{"compound": "Bi_2 supported on Si(100)(2×1)-H, two H per dimer (one on each dimer atom)", "system": "lowest total energy among the structures sampled, no cluster-surface reaction", "method": "rev-vdW-DF2", "remark": "the same calculation in r2SCAN+rVV10 missed its lab check", "Eb/n relative to isolated gas-phase atoms (positive = bound) [eV]": 1.63}